Computed values

At the HSE06 level, Mo4Nb5 (101) [No. 139] (12.1 Å film) shows a theoretical bandgap energy of 0.00 eV.
At the HSE06 level, MoW3V3 (001) [No. 2] (12.1 Å film) shows a theoretical bandgap energy of 0.00 eV.
At the WC level, Sn7In6 (0001) [No. 166] (10.1 Å film) shows a theoretical bandgap energy of 0.00 eV.
At the HSE06 level, the (100) surface of ScInN2 [Pmma] (11.3 Å film) shows a theoretical bandgap energy of 0.69 eV.